Simulation summary

At the HSE06 hybrid DFT level, Zn3Te2Se (space group Immm) shows a lowest ω_opt(Γ) (< 0 if imaginary) of -80.38 cm-1.
At the HSE06 hybrid DFT level, ZnIn3SbTe4 (space group P1, triclinic) (in the ZnIn3AsTe4 lattice) shows a lowest ω_opt(Γ) (< 0 if imaginary) of 52.82 cm-1.
According to r2SCAN meta-GGA, LaIr (space group R-3m, rhombohedral) (in the LaCo lattice) has a lowest ω_opt(Γ) (< 0 if imaginary) of 72.17 cm-1.
At the HSE06 hybrid DFT level, IrPt3Rh4 (space group R-3m, rhombohedral) shows a lowest ω_opt(Γ) (< 0 if imaginary) of 108.2 cm-1.
According to r2SCAN+D3(BJ), PSe2 (space group C2, monoclinic) has a lowest ω_opt(Γ) (< 0 if imaginary) of 27.30 cm-1.
According to r2SCAN meta-GGA, Zn2SeS (space group R3m, rhombohedral) (remark: doubtful: the cell may not be fully relaxed) has a lowest ω_opt(Γ) (< 0 if imaginary) of -97.47 cm-1.
At the r2SCAN meta-GGA level, NaH2I (space group Pmmn, orthorhombic) (remark: doubtful: two programs disagree under PBEsol) shows a lowest ω_opt(Γ) (< 0 if imaginary) of -98.79 cm-1.
According to DFT (PBEsol), NaBi2TaO6 (space group R3, rhombohedral) ((10-10) biaxial strain, ε = -3%) has a lowest ω_opt(Γ) (< 0 if imaginary) of 84.97 cm-1, an ε_∞ (isotropic average) of 5.716 and a mean long-wavelength refractive index of 2.391.
At the PET-MAD-S 1.6 (machine-learned potential) level, orthorhombic Cu2GeSe3 (space group Imm2) (-1% biaxial strain in the (001) plane) shows a lowest ω_opt(Γ) (< 0 if imaginary) of 54.54 cm-1.
At the BEEF-vdW level, open-framework Si (Si24) (uniaxial strain ε = +1.6% along [010]) shows a lowest ω_opt(Γ) (< 0 if imaginary) of 55.52 cm-1.
According to PET-OMAD-S (machine-learned potential), Mo5Ge2Si3 (space group P4/mmm, tetragonal) has a lowest ω_opt(Γ) (< 0 if imaginary) of 53.53 cm-1.
According to HSE06 hybrid DFT, TaCr2N (space group Cmmm, orthorhombic) has a lowest ω_opt(Γ) (< 0 if imaginary) of 130.9 cm-1.
According to PET-OMAD-S (machine-learned potential), In5N2As2Sb (space group R3m, rhombohedral) has a lowest ω_opt(Γ) (< 0 if imaginary) of 20.61 cm-1.
At the DFT (PBEsol) level, BaAu2Al3 (space group P6/mmm, hexagonal) shows a lowest ω_opt(Γ) (< 0 if imaginary) of 78.76 cm-1, a ρ_ph(300 K) in the ab plane of 20.97 uOhm cm, a phonon resistivity ρ_ph parallel to c at T = 300 K of 11.45 uOhm cm, an electron-phonon interaction constant lambda of 0.486 and a 300 K electron mean free path of 9.350 nm.
At the r2SCAN meta-GGA level, SrGa4O7 (space group C2/c, monoclinic) (uniaxial strain ε = -0.75% along [010]) shows a lowest ω_opt(Γ) (< 0 if imaginary) of 74.20 cm-1, an ε_∞ (isotropic average) of 3.112 and a mean long-wavelength refractive index of 1.764.
According to GFN1-xTB (tight binding), In5As4Sb (space group I-4m2, tetragonal) (uniaxial strain ε = +1.6% along [001]) has a lowest ω_opt(Γ) (< 0 if imaginary) of -26.52 cm-1.